Computed values

When Ba₂MnIrO₆ in P-3m1, No. 164 is calculated with r2SCAN+U, the calculated energy band gap is 0.4 eV.